Calculated properties

Calculations on SrLaPSe (space group R3m) with MACE-MPA-0+D3(BJ) (machine-learned potential) yield a min. optical phonon freq. at Γ (imag. as negative) of 92.24 cm-1.
Calculations on Nb₆TiC₂N₅ (space group Imm2) with SevenNet-0 (machine-learned potential) yield a min. optical phonon freq. at Γ (imag. as negative) of -141.1 cm-1.
Calculations on CsAsO₂ (space group P3₁21) with SevenNet-0 (machine-learned potential) yield a min. optical phonon freq. at Γ (imag. as negative) of -116.1 cm-1.
Calculations on Al₇Hg₂Y₃ (space group R-3m) with PET-MAD-S 1.6 (machine-learned potential) yield a min. optical phonon freq. at Γ (imag. as negative) of 53.05 cm-1.